MoSi2C3 in P3m1 by PBEsol -> second-order elastic constant C33 474.4 GPa, second-order elastic constant C44 96.07 GPa, directionally averaged bare plasma frequency 2.527 eV, unscreened plasma energy in the basal plane 2.942 eV, Drude ħω_p (c-axis component) 1.360 eV, directionally averaged resistivity–mean free path product 27.98 10⁻¹⁶ Ω m²